We ran LAK on r²SCAN geometries on an O atom (bonded to 3 In at 2.07 to 2.16 Å) in amorphous In2O3 (quenched sample no. 2, free of defects) (remark: such values missed their lab check; a learned potential made the glass) and found that its nuclear quadrupole coupling constant C_Q of ¹⁷O is 3.46 MHz.

When the band of the umbrella of SiH3 bonded to Ge (one mode per cell) at the reacting site after the step SiH4(g) → SiH3* + H* (at the two atoms of one dimer (bare Si and bare Ge)) on otherwise H-passivated Si(001)-(2×1) surface (lateral cell size 2.4 nm²) is calculated with r²SCAN+rVV10 (remark: not checked against measurements; this method's intensities are noisy on Si and Ge, and weak ones by twofold or more; the product may have lower forms), the absolute IR intensity A per cell (E-field perpendicular to the surface) is 130 km/mol.

When the dissociation of adsorbed SiH3 into adsorbed SiH2 and H on the Ni/Si-terminated NiSi(111) surface is calculated with harmonic transition-state theory on RPBE//rev-vdW-DF2, the log10(k_f/s⁻¹) at 200 °C is 7.4, the log10(k_f/s⁻¹) at 300 °C is 8.2, the log10(k_f/s⁻¹) at 400 °C is 8.8 and the log10 of the backward rate constant in site⁻¹ s⁻¹ at 300 °C and unit coverages is 5.5.

We ran harmonic transition-state theory on optB88-vdW//rev-vdW-DF2 on the reaction Ti(NH2)I4* → Ti(NH2)I3* + I* on N/Ti-terminated TiN(100) (remark: the same calculation in rev-vdW-DF2 missed its lab check on barriers) and found that its log10(k_f/s⁻¹) at 200 °C is 9.8, its log10(k_f/s⁻¹) at 300 °C is 10.3, its log10(k_f/s⁻¹) at 400 °C is 10.6 and its log10 of the backward rate constant in site⁻¹ s⁻¹ at 300 °C and unit coverages is 0.5.

We ran B3LYP-D4/C-PCM with 12 explicit outer waters on aqueous [Co(C3H6NO3)(H2O)4]⁺ (octahedral, quartet, ligand bound by 1 amine N and 1 carboxyl O, protonated at alcohol O; ligand, in any protonation state: L-serinate) and found that its average Co–O bond distance for coordinated carboxy groups is 2.116 Å, its avg. d(Co–N_amine) is 2.143 Å, its mean Co–O(water) bond distance is 2.145 Å, its number of solute–H···OH₂ hydrogen bonds to the outer waters is 8 and its number of hydrogen bonds accepted from outer-sphere water molecules is 6.

When a N_i center in cubic diamond (carbon) (charge +1, C2 but nearly C2v symmetry, local vibrational mode: the 2nd highest of 3, mostly of atoms other than the defect's N) is calculated with r2SCAN, the Δν_harm (¹²C→¹³C, one C at 1.25 Å from defect N) is -29.7 cm-1.

We ran PBE0-D3(BJ)//ωB97X-D3(BJ) on the gas-phase dissociation HOCH2CH2OH → CH2OH + CH2OH (parent molecule: ethylene glycol) (remark: not checked against measurements) and found that its bond cleavage energy at 0 K is 3.43 eV.

We ran r²SCAN+rVV10 on the reaction Hf(MeCp)2Me(OMe) → Hf(MeCp)2(OMe)* + Me* (Hf(MeCp)2Me(OMe) = methoxo(methyl)bis(methylcyclopentadienyl)hafnium) at a full inhibitor layer of acetic acid (bound by AcOH → C2H3O2* + ½ H2; 7.6 per nm²), less one molecule per cell, on bare Ru(0001) (1.57 nm² cell) (remark: not checked against measurements; a surface atom is drawn up, over an unknown barrier; from a constrained structure, not a true saddle; the inhibitors move aside, over an unknown barrier) and found that its transition-state energy relative to the separated reactants is 3.83 eV, its surface reaction barrier starting from the adsorbed state is 4.45 eV and its change in transition-state energy on inhibition, inhibited minus uninhibited, most favourable site on each surface is 5.54 eV.

We ran HSE06 on Al substituting for Zr in a stack of orthorhombic Hf0.5Zr0.5O2 sandwiched between TiN(111) electrodes (2.8 Å off the electrode's outermost plane at interface 1, site: 6 O, 6.3×10¹³ per cm²) (remark: one site in one model; the oxide holds a little charge at the Fermi level; run without spin; only its sign was checked against measurements) and found that its shift in electron barrier height (positive if the EWF increases) is 0.11 eV.

We ran r²SCAN+rVV10 on polar orthorhombic (Pca21) HfO2 with Pr on 6.25% of the cation sites and compensating vacancies on 1.56% of the O sites (stress-free, one quasi-random Hf30Pr2O63 cell) (remark: not checked against measurements) and found that its Hill bulk modulus, B_H is 211 GPa and its Hill shear modulus, G_H is 108 GPa.

We ran a collision-limit estimate on ωB97M-V//PBE0-D3(BJ) on the gas-phase reaction [CaI2]2 → 2 CaI2 (remark: not checked against measurements) and found that its log10(k∞,max/s⁻¹) at 200 °C is -3.7, its log10(k∞,max/s⁻¹) at 300 °C is 0.0 and its log10(k∞,max/s⁻¹) at 400 °C is 2.6.

When the reaction SiH2Cl2(g) + H* → SiH2Cl* + HCl(g) (exchange with a surface group; the two bonds swap partners) at a surface Si atom at a step's edge on H-terminated 4H-SiC(000-1) with bilayer steps (2.62 nm² slab cell) is calculated with HSE06-D3(BJ)//r²SCAN+rVV10 (remark: not checked against measurements), the pre-reaction adsorption energy, negative when bound is -0.52 eV, the overall reaction energy, from separated reactants to separated products is 0.65 eV, the energy of the adsorbed products relative to the separated reactants, before desorption is 0.38 eV and the ΔE_des of the gaseous product is 0.27 eV.

When the reaction CH3CH2CH2C* → CH3CH2CHC* + H* on Si-terminated ZrSi2(021) (axes c < a < b) is calculated with RPBE//rev-vdW-DF2, the E_TS − E_IS, with the adsorbed reactant as initial state is 1.01 eV.

When the reaction O-H* + Hf(NEtMe)4 → O-Hf(NEtMe)3* + HNEtMe (Hf(NEtMe)4 = tetrakis(ethylmethylamido)hafnium) at a full inhibitor layer of aniline (bound by aniline + OH* → C6H6N* + H2O; 4.2 per nm²), less one molecule per cell, on amorphous HfO2 with 6.7 OH per nm² (1.19 nm² cell) is calculated with optB88-vdW//r²SCAN+rVV10 (remark: not checked against measurements; a surface atom is drawn up, over an unknown barrier; an unconfirmed saddle; one patch of a glass that a learned potential made), the transition-state energy relative to the separated reactants is -0.33 eV and the change in transition-state energy on inhibition, inhibited minus uninhibited, most favourable site on each surface is 1.85 eV.

We ran detailed balance with unit sticking on r²SCAN+rVV10//rev-vdW-DF2 on Al(CH3CH(CH2)CH3)3 adsorbed on Al/Co-terminated CoAl(110) (remark: the same calculation in rev-vdW-DF2 missed its lab check on binding energies; some starts fell apart, so it may be short-lived; the slab's lower magnetic state isn't used) and found that its log₁₀ of the desorption rate coefficient in s⁻¹ at 200 °C is -3.8, its log₁₀ of the desorption rate coefficient in s⁻¹ at 300 °C is 0.2 and its log₁₀ of the desorption rate coefficient in s⁻¹ at 400 °C is 3.0.

We ran B3LYP-D4/C-PCM on the first transition state in the aqueous cleavage of the Si-N bond of Si(SiH3)(NH2)2-NHSiH3 (a cluster model of silicon-rich nitride) by HF (3 further explicit waters, etchant at 1 mol/L, associative path; at this point: Si-F forms) and found that its Si–N distance to the leaving group is 1.720 Å, its unsigned wavenumber of the imaginary mode is 95 cm-1, its forming Si–F bond distance is 2.181 Å and its entering group–reaction centre–leaving group angle is 84 deg.

When an N atom (in C6H18HfN3OZn; bonded to 2 C and Hf; one of 2 alike) of the adsorbed product of the step Zn-O-H* + Hf(NMe2)4 → Zn-O-Hf(NMe2)3* + HNMe2 (earlier: ZnMe2 binds at O-H and loses Me as CH4, then H2O replaces the grafted group's Me with OH, releasing CH4) on α-cristobalite SiO2(101) slab with single (Q3) silanols at a coverage of 4.9 nm⁻² (0.61 nm⁻² coverage) is calculated with r²SCAN on r²SCAN+rVV10 geometries (remark: the product may have lower forms), the ground-state partial charge on N from Bader analysis is -1.31 e, the q_Bader(N) with the core hole (hole charge included) is -1.20 e and the increase in the adsorbate's Bader electron population with the core hole (an overestimate of the charge transfer) is 0.07.

When the gas-phase dissociative ionization e⁻ + BF2(OH2) → BF2 + H2O⁺ + 2 e⁻ is calculated with PBE0-D3(BJ)//ωB97X-D3(BJ) (remark: not checked against measurements), the 0 K thermochemical threshold energy is 12.67 eV.

We ran r2SCAN on a Ga atom (bonded to 4 O; 3.10 Å from the defect) at an O vacancy holding one H (charge -1; as H on metal; the missing O was bonded to 1 In, 1 Ga and 1 Zn; nearest metals Ga at 1.8 Å, Zn at 1.9 Å, In at 2.6 Å, Ga at 2.8 Å and Ga at 3.4 Å) in amorphous InGaZnO4 with a low mass density of 5.53 g cm⁻³ (remark: such values missed their lab check; a learned potential made the glass; metals trap two of the electrons, and in HSE06 such forms are almost never as stable as charge +1) and found that its gallium-71 quadrupolar coupling C_Q is 10.4 MHz and its asymmetry parameter η of the electric field gradient tensor is 0.34.

When an In atom (bonded to 5 O; 3.59 Å from the defect) at interstitial H (charge +1; as a hydroxyl; nearest metals In at 2.5 Å, In at 2.6 Å, In at 2.9 Å, In at 3.2 Å and Zn at 3.2 Å) in amorphous ternary oxide containing indium and zinc in a mole ratio of 1 to 1 is calculated with LAK on r²SCAN geometries (remark: such values missed their lab check, which had only other elements; a learned potential made the glass; includes a lasting rearrangement of the glass), the ¹¹⁵In quadrupolar coupling constant C_Q is -206 MHz.

We ran PBEsol on r²SCAN+rVV10 geometries on an MFM capacitor at V = 0 (film: Pca21 Hf0.5Zr0.5O2 (001), both electrodes: W (110)) (bcc W strained to fit an ordered-alloy film of 8 cation layers, sharp interfaces, single domain, P defined relative to cubic fluorite, top-electrode interface with 100% La substitution in the outermost cation layer and 1/2 O removed per substituent, poled toward the top electrode) (remark: not checked against measurements) and found that its Δ(E_CBM − E_F) at the top interface relative to the stoichiometric termination is -0.28 eV.

When the gas-phase reaction SiBr3N(CH3)2 → CH3NCH2 + SiHBr3 is calculated with optB88-vdW//PBE0-D3(BJ) (remark: not checked against measurements), the molar reaction enthalpy at 298 K is 152.3 kJ mol⁻¹.

When an Al_Y center in Al3Y in P63/mmc is calculated with r²SCAN + dilute-defect thermodynamics (remark: not checked against measurements), the apparent defect formation energy at 300 °C, stoichiometric composition is 1.63 eV, the effective defect formation energy E_f,eff from the local Arrhenius slope of concentration at 300 °C, off-stoichiometric with 0.2 at.% excess Al is 0.00 eV and the effective defect formation energy E_f,eff from the local Arrhenius slope of concentration at 300 °C, off-stoichiometric with 0.2 at.% excess Y is 4.61 eV.

When the gas-phase dissociative ionization e⁻ + GaMe2(SMe) → GaMe(SMe)⁺ + CH3 + 2 e⁻ is calculated with ωB97M-V//ωB97X-D3(BJ) (remark: not checked against measurements), the 0 K thermochemical threshold energy is 9.56 eV.